Simulation summary

compound  space group  theory  result
PtRhTa2  P4/mmm  r2SCAN  single-crystal elastic constant C11 343 GPa; single-crystal elastic constant C12 263 GPa; single-crystal elastic constant C13 173 GPa; single-crystal elastic constant C33 466 GPa; single-crystal elastic constant C44 144 GPa; single-crystal elastic constant C66 165 GPa
Sc4Si2C  C2/m  r2SCAN  single-crystal elastic constant C44 94.9 GPa; single-crystal elastic constant C55 90.3 GPa; single-crystal elastic constant C66 84.2 GPa; single-crystal elastic constant C15 0.0 GPa; single-crystal elastic constant C25 -3.8 GPa; single-crystal elastic constant C35 7.4 GPa
IrCoV  P63/mmc  r2SCAN  single-crystal elastic constant C11 477 GPa; single-crystal elastic constant C12 183 GPa; single-crystal elastic constant C13 118 GPa; single-crystal elastic constant C33 577 GPa; single-crystal elastic constant C44 116 GPa
EuCrO5H  P21/c  r2SCAN  single-crystal elastic constant C46 -3.4 GPa